Computed values

compound	space group	functional	formation energy relative to the convex hull [meV/atom]	E_coh [eV atom⁻¹]	ρ [g/cm3]	ΔEf with SOC [eV atom⁻¹]
La3Mg2TaO9	P21/c	r2SCAN	0.0	6.72	6.89	-3.468